DFT results

Q: What does DFT-PBE give for hexagonal close-packed zinc (+1% uniaxial strain along [0001]) (remark: doubtful)?
A: The strain-induced change in total energy is 0.400 meV per atom.

Q: What does r2SCANh give for AlGaInO6Sc (Cm, no. 8) (+3% uniaxial strain along [010]) (remark: doubtful: it includes the strain energy of another functional's geometry)?
A: The strain-induced change in total energy is 7.992 meV per atom.

Q: What does DFT-r2SCAN give for Bi4Pt (P4/nbm, no. 125) (+5.4% shear strain between [110] and [001]) (remark: doubtful: it includes the strain energy of another functional's geometry)?
A: The strain-induced change in total energy is 0.645 meV per atom.

Task: estimate the revPBE result for rutile TiO2 (P42/mnm) (-1.5% uniaxial strain along [001]) (remark: doubtful: it includes the strain energy of another functional's geometry).
Answer: strain-induced change in total energy 8.235 meV per atom

Q: What does DFT-PBEsol give for MgTe (magnesium telluride) (P63mc, no. 186) (+3% uniaxial strain along [11-20], other dimensions held)?
A: The strain-induced change in total energy is 4.750 meV per atom and the σ_uniaxial (tensile > 0) is 1.515 GPa.

Q: What does PET-OMat-S (machine-learned potential) give for As2CCa2Y2 (P-6m2, no. 187) (+1.5% shear strain between [0001] and [1-100])?
A: The strain-induced change in total energy is 0.467 meV per atom and the shear stress is 0.389 GPa.

Q: What does PET-OMat-S (machine-learned potential) give for TiSiC2 (Cm) (-1.6% biaxial strain in the (001) plane)?
A: The strain-induced change in total energy is 6.110 meV per atom and the average in-plane stress (tensile positive) is -5.235 GPa.

Q: What does DFT-PBE give for Ge4Si7Sn3 (Cm, no. 8) (+2.4% biaxial strain in the (010) plane)?
A: The strain-induced change in total energy is 12.22 meV per atom and the average in-plane stress (tensile positive) is 3.294 GPa.